First-principles data

We ran LAK on r²SCAN geometries on a Ga atom (bonded to 5 O; to 4 O without the defect; 2.51 Å from the defect) at interstitial H (charge -1; as a hydroxyl; nearest metals Ga at 2.3 Å, Zn at 2.4 Å, Ga at 2.5 Å, Ga at 2.6 Å and Ga at 2.7 Å) in amorphous gallium zinc oxide with an atomic Ga:Zn ratio of 5:1 (remark: such values missed their lab check; a learned potential made the glass; metals trap two of the electrons, and in HSE06 such forms are almost never as stable as charge +1; includes a lasting rearrangement of the glass) and found that its ⁷¹Ga quadrupolar coupling constant C_Q is 15.6 MHz.
We ran r²SCAN on a Ga atom (bonded to 5 O; 3.06 Å from the defect) at an O vacancy (charge +2; the missing O was bonded to 1 In and 2 Ga; nearest metals Ga at 2.1 Å, Ga at 2.3 Å, Ga at 2.5 Å, In at 2.9 Å and Ga at 2.9 Å) in amorphous In-Ga-Zn oxide (In:Ga:Zn = 1:4:1) (remark: such values missed their lab check; a learned potential made the glass) and found that its ⁷¹Ga quadrupolar coupling constant C_Q is -16.6 MHz and its EFG asymmetry parameter η is 0.50.
When a Ga atom (bonded to 4 O; 3.49 Å from the defect) at an O vacancy holding two H (charge +2; as one H on metal and a hydroxyl; the missing O was bonded to 1 In, 1 Ga and 1 Zn; nearest metals In at 2.0 Å, Ga at 2.0 Å, Zn at 2.5 Å, Zn at 2.9 Å and Ga at 2.9 Å) in a-InGaZnO₄ model prepared by cooling at 3 K/ps is calculated with LAK on r²SCAN geometries (remark: such values missed their lab check; a learned potential made the glass; the sign means little, as η is near 1), the ⁷¹Ga quadrupolar coupling constant C_Q is 16.9 MHz.
We ran HSE06 on r²SCAN geometries on a Ga atom (bonded to 4 O at 1.79 to 1.89 Å) in amorphous InGaZnO_x (In/Ga/Zn molar ratio 2/1/1) (melt-quench model no. 5, without defects) (remark: such values missed their lab check; a learned potential made the glass; the sign means little, as η is near 1) and found that its ⁷¹Ga quadrupolar coupling constant C_Q is 14.3 MHz.
When a Ga atom (bonded to 4 O; 2.52 Å from the defect) at interstitial H (charge -1; as a hydroxyl; nearest metals Ga at 2.4 Å, Ga at 2.5 Å, Zn at 2.5 Å, Ga at 2.7 Å and Ga at 2.9 Å) in amorphous gallium zinc oxide with an atomic Ga:Zn ratio of 1:1 is calculated with LAK on r²SCAN geometries (remark: such values missed their lab check; a learned potential made the glass; metals trap two of the electrons, and in HSE06 such forms are almost never as stable as charge +1; includes a lasting rearrangement of the glass; the sign means little, as η is near 1), the ⁷¹Ga quadrupolar coupling constant C_Q is -19.2 MHz.
When a Ga atom (bonded to 5 O; 3.95 Å from the defect) at interstitial H (charge +1; as a hydroxyl; nearest metals In at 2.7 Å, In at 2.7 Å, In at 2.7 Å, Ga at 3.0 Å and In at 3.3 Å) in amorphous indium gallium oxide with an atomic In:Ga ratio of 1:1 is calculated with LAK on r²SCAN geometries (remark: such values missed their lab check; a learned potential made the glass), the ⁷¹Ga quadrupolar coupling constant C_Q is 9.8 MHz.
We ran HSE06 on r²SCAN geometries on a Ga atom (bonded to 4 O; 2.71 Å from the defect) at an O vacancy holding one H (charge -1; as H on metal; the missing O was bonded to 1 In, 1 Ga and 2 Zn; nearest metals Zn at 1.6 Å, In at 2.0 Å, In at 2.2 Å, Zn at 2.3 Å and Ga at 3.0 Å) in amorphous InGaZnO_x (In/Ga/Zn molar ratio 4/2/3) (remark: such values missed their lab check; a learned potential made the glass; it may ionize in a larger cell; metals trap two of the electrons, and in HSE06 such forms are almost never as stable as charge +1) and found that its ⁷¹Ga quadrupolar coupling constant C_Q is 21.0 MHz.
We ran LAK on r²SCAN geometries on a Ga atom (bonded to 4 O; to 6 O without the defect; 2.00 Å from the defect) at an O vacancy (charge +2; the missing O was bonded to 2 In and 2 Ga; nearest metals Ga at 2.0 Å, In at 2.4 Å, In at 3.0 Å, Ga at 3.1 Å and In at 3.3 Å) in amorphous indium gallium oxide with an atomic In:Ga ratio of 1:5 (remark: such values missed their lab check; a learned potential made the glass; includes a lasting rearrangement of the glass) and found that its ⁷¹Ga quadrupolar coupling constant C_Q is -38.6 MHz.
When a Ga atom (bonded to 4 O; 2.87 Å from the defect) at interstitial H (charge +1; as a hydroxyl; nearest metals Ga at 2.4 Å, Zn at 2.5 Å, Ga at 2.5 Å, Ga at 2.8 Å and In at 2.9 Å) in amorphous InGaZnO_x (In/Ga/Zn molar ratio 2/2/1) is calculated with HSE06 on r²SCAN geometries (remark: such values missed their lab check; a learned potential made the glass; includes a lasting rearrangement of the glass), the ⁷¹Ga quadrupolar coupling constant C_Q is 11.2 MHz.
We ran r²SCAN on a Ga atom (bonded to 4 O at 1.77 to 1.95 Å) in amorphous In-Ga-Zn oxide (In:Ga:Zn = 5:1:3) (defect-free, quenched sample 1) (remark: such values missed their lab check; a learned potential made the glass) and found that its ⁷¹Ga quadrupolar coupling constant C_Q is 22.3 MHz and its EFG asymmetry parameter η is 0.82.
We ran LAK on r²SCAN geometries on a Ga atom (bonded to 4 O; 3.08 Å from the defect) at an O vacancy holding one H (charge -1; as H on metal; the missing O was bonded to 1 In and 2 Ga; nearest metals In at 1.6 Å, Ga at 1.7 Å, Ga at 2.0 Å, Zn at 3.4 Å and In at 3.8 Å) in amorphous InGaZnO_x (In/Ga/Zn molar ratio 1/2/1) (remark: such values missed their lab check; a learned potential made the glass; metals trap two of the electrons, and in HSE06 such forms are almost never as stable as charge +1) and found that its ⁷¹Ga quadrupolar coupling constant C_Q is -18.6 MHz.
When a Ga atom (bonded to 4 O at 1.86 to 1.89 Å) in amorphous gallium zinc oxide with an atomic Ga:Zn ratio of 2:1 (melt-quench model no. 1, without defects) is calculated with HSE06 on r²SCAN geometries (remark: such values missed their lab check; a learned potential made the glass), the ⁷¹Ga quadrupolar coupling constant C_Q is -13.7 MHz.
We ran HSE06 on r²SCAN geometries on a Ga atom (bonded to 4 O at 1.82 to 1.86 Å) (the higher in coupling of 2 such) in amorphous InGaZnO_x (In/Ga/Zn molar ratio 1/3/2) (melt-quench model no. 2, without defects) (remark: such values missed their lab check; a learned potential made the glass; the sign means little, as η is near 1) and found that its ⁷¹Ga quadrupolar coupling constant C_Q is 13.9 MHz.
When a Ga atom (bonded to 5 O; 3.18 Å from the defect) at interstitial H (charge +1; as a hydroxyl; nearest metals Ga at 2.4 Å, In at 2.6 Å, In at 2.6 Å, In at 2.9 Å and Ga at 3.2 Å) in amorphous InGaZnO_x (In/Ga/Zn molar ratio 4/1/1) is calculated with HSE06 on r²SCAN geometries (remark: such values missed their lab check; a learned potential made the glass), the ⁷¹Ga quadrupolar coupling constant C_Q is -10.8 MHz.
When a Ga atom (bonded to 5 O at 1.86 to 2.05 Å) in amorphous In-Ga-Zn oxide (In:Ga:Zn = 3:1:1) (defect-free, quenched sample 2) is calculated with HSE06 on r²SCAN geometries (remark: such values missed their lab check; a learned potential made the glass; the sign means little, as η is near 1), the ⁷¹Ga quadrupolar coupling constant C_Q is 7.8 MHz.
We ran LAK on r²SCAN geometries on a Ga atom (bonded to 5 O; 3.86 Å from the defect) at an O vacancy holding one H (charge -1; as H on metal; the missing O was bonded to 4 Ga; nearest metals Ga at 1.2 Å, Ga at 1.5 Å, Ga at 3.2 Å, Ga at 3.4 Å and Ga at 3.4 Å) in Ga₂O₃ in the amorphous state (remark: such values missed their lab check; a learned potential made the glass; metals trap two of the electrons, and in HSE06 such forms are almost never as stable as charge +1) and found that its ⁷¹Ga quadrupolar coupling constant C_Q is 14.5 MHz.
We ran r²SCAN on a Ga atom (bonded to 4 O; 3.07 Å from the defect) at an O vacancy holding one H (charge +1; as H on metal; the missing O was bonded to 2 In and 2 Zn; nearest metals Zn at 1.9 Å, In at 2.1 Å, In at 2.9 Å, Zn at 3.1 Å and Ga at 3.1 Å) in amorphous InGaZnO_x (In/Ga/Zn molar ratio 3/1/2) (remark: such values missed their lab check; a learned potential made the glass) and found that its ⁷¹Ga quadrupolar coupling constant C_Q is 15.6 MHz and its EFG asymmetry parameter η is 0.86.
When a Ga atom (bonded to 4 O; to 5 O without the defect; 2.27 Å from the defect) at an O vacancy (charge +2; the missing O was bonded to 2 In, 1 Ga and 1 Zn; nearest metals In at 2.0 Å, Zn at 2.2 Å, Ga at 2.3 Å, In at 2.7 Å and Zn at 3.3 Å) in amorphous InGaZnO_x (In/Ga/Zn molar ratio 1/3/6) is calculated with HSE06 on r²SCAN geometries (remark: such values missed their lab check; a learned potential made the glass; includes a lasting rearrangement of the glass), the ⁷¹Ga quadrupolar coupling constant C_Q is 25.0 MHz.
We ran r²SCAN on a Ga atom (neighbours O at 1.83, 1.89, 2.01 and 2.16 Å; H at 1.58 Å; nearest metal In at 2.90 Å; 1.58 Å from the defect) at an O vacancy holding one H (charge +1; as H on metal; the missing O was bonded to 1 Ga and 3 Zn; nearest metals Ga at 1.7 Å, Zn at 1.9 Å, Zn at 2.5 Å, Zn at 2.6 Å and Zn at 3.2 Å) in amorphous InGaZnO_x (In/Ga/Zn molar ratio 1/1/4) (remark: such values missed their lab check; a learned potential made the glass; includes a lasting rearrangement of the glass) and found that its ⁷¹Ga quadrupolar coupling constant C_Q is -20.7 MHz and its EFG asymmetry parameter η is 0.85.
We ran LAK on r²SCAN geometries on a Ga atom (bonded to 4 O; to 5 O without the defect; 2.36 Å from the defect) at an O vacancy (charge +2; the missing O was bonded to 1 In and 2 Ga; nearest metals Ga at 2.3 Å, Ga at 2.4 Å, In at 2.4 Å, Ga at 3.1 Å and Ga at 3.1 Å) in amorphous In-Ga oxide (In:Ga = 2:1) (remark: such values missed their lab check; a learned potential made the glass; the structure isn't a minimum in HSE06; includes a lasting rearrangement of the glass) and found that its ⁷¹Ga quadrupolar coupling constant C_Q is 42.7 MHz.
When a Ga atom (bonded to 4 O; 3.99 Å from the defect) at an O vacancy (charge +2; the missing O was bonded to 2 In and 2 Zn; nearest metals Zn at 1.9 Å, In at 2.2 Å, In at 2.3 Å, Zn at 2.6 Å and Ga at 3.2 Å) in amorphous In-Ga-Zn oxide (In:Ga:Zn = 5:1:6) is calculated with HSE06 on r²SCAN geometries (remark: such values missed their lab check; a learned potential made the glass), the ⁷¹Ga quadrupolar coupling constant C_Q is 19.4 MHz.